Calculated properties

At the r²SCAN level, CdFeNi<sub>4</sub> (F-43m) shows a net spin moment of 0.9 μB per atom.